Calculated properties

Formula	Symmetry	Theory	Largest atomic magnetic moment [μB]	Saturation magnetization [T]	min(E_non-FM) − EFM [meV per magnetic atom]
Sr2V3O9	Cc	HSE06 hybrid DFT	0.70	0.00	-3